{"compound": "otherwise H-saturated Si(001)(2×1)", "system": "reaction GeH3* + H* → GeH2* + H2(g) (elimination from an adsorbed fragment; the group's H leaves with the other site's H, and its Ge atom bonds to that site) at the two atoms of one dimer (Si-GeH3 and Si-H), 2.36 nm² simulation cell", "method": "r2SCAN+rVV10", "remark": "not checked against measurements; a lower path may exist; the saddle may be that of another motion", "activation barrier [eV]": 2.81, "reverse barrier (from the adsorbed products) [eV]": 1.59}
{"compound": "amorphous SiO2 with a surface concentration of 1.4 free –OH sites/nm²", "system": "etch step (*O)SiF3 + HF(g) → *OH + SiF4(g) (HF breaking the last Si-O back bond, with a neighbouring group of the surface as the proton's relay; once the site has reacted with 2 HF), at the Si atom initially coordinated to three F at 1.56, 1.57 and 1.58 Å and one O at 1.59 Å, breaking the 1.59 Å bond, 1.45 nm² supercell", "method": "r2SCAN+rVV10", "remark": "this method missed its lab check on barriers; a lower path may exist; one patch of a glass that a learned potential made; one site of one small amorphous model; the surface is metastable, as it has a lower form", "activation barrier (from the adsorbed state) [eV]": 1.90, "transition-state energy (relative to the separated reactants) [eV]": 1.40, "reverse barrier (from the adsorbed products) [eV]": 1.75}